Within r²SCAN, a Ga substitutional on Nb (site 1 of 3) in pentaniobium trisilicide (Nb5Si3) (Fmmm) (sublattice concentration 1/20) is found to have a substitution energy E_sub of 2.17 eV.
A neutral As vacancy (site 1 of 2) in Ga6P3As2Sb (Cm) (pure-element reservoirs, 36-atom supercell) was studied in DFT-LDA (remark: doubtful: it includes the strain energy of another functional's geometry), where its formation energy equals 2.71 eV.
A neutral W vacancy (site 2 of 2) in HfWO5 (Pm) (supercell size: 28 atoms) was studied in GGA-PBEsol (remark: doubtful: the cell isn't fully relaxed), where its total magnetic moment per cell equals 5.984 Bohr magnetons and its maximum local spin moment equals 0.617 Bohr magnetons.
Within r²SCAN, a (010) film of Au4CuGa (about 11 Å thick ({001} on the underlying tetragonal axes)) is found to have an electron work function of 4.89 eV.
Within BLYP, the (110) facet of FeRhPd (P4/nmm) (5.7 Å slab) (remark: doubtful: it includes the strain energy of another functional's geometry) is found to have a surface energy per unit area of 1.38 J m-2.
Ba2PbBr3I3 (P-62m) was studied in r²SCAN, where its average volume per atom equals 35.9 Å³/atom.
An isolated sheet of YSiTe3 (P-31m) (thickness 1 layer) was studied in LDA+SOC (remark: doubtful: it includes the strain energy of another functional's geometry), where its heat of formation equals -0.67 eV/atom.
A Lu substitutional on Pb in α-lead monoxide (P4/nmm) (sublattice concentration 1/16) was studied in r2SCAN+rVV10, where its total magnetic moment per cell equals 1 Bohr magnetons and its maximum local spin moment equals 0.053 Bohr magnetons.
Hf3Ge2 (P4/mbm) was studied in optPBE-vdW, where its density of states within about 0.4 eV of the Fermi energy equals 0.671 states/eV per atom.
Y2RhNi3Ga4 (C222) was studied in HSE12s, where its density of states within about 0.4 eV of the Fermi energy equals 0.460 states/eV per atom.
The (11-20) surface of Cu2SnP2 (P-3m1) (5.7 Å film) was studied in GGA-PBEsol, where its density of states within about 0.2 eV of the Fermi energy equals 0.552 states/eV per atom.
A neutral interstitial F atom in CaLa2CoO6 (R-3) (supercell size: 30 atoms) was studied in r²SCAN, where its density of states within about 0.4 eV of the Fermi energy equals 0.179 states/eV per atom, its spin polarisation in the vicinity of the Fermi level equals -52.85 %, its total magnetic moment per cell equals 2 Bohr magnetons and its maximum local spin moment equals 0.827 Bohr magnetons.